CdZn2S3 (space group P3m1), on the lattice of CdZn2Se3
functional: HSE06@PBE
calculated E_g^dir: 2.208 eV

MgO₃Ti (space group P4mm), at 2.5 GPa
functional: r2SCAN
calculated E_g^dir: 3.690 eV
experiment: MgO3Ti (R-3) at ambient pressure: band gap 3.7 eV (298 K)

ordered Cd₀.₅Zn₀.₅SnO₂ (space group P4mm), at 2 GPa
functional: r2SCAN
calculated E_g^dir: 1.311 eV

InAl2P3 (space group I-4m2), on the lattice of InAl2As3
functional: HSE06@PBE
calculated E_g^dir: 2.291 eV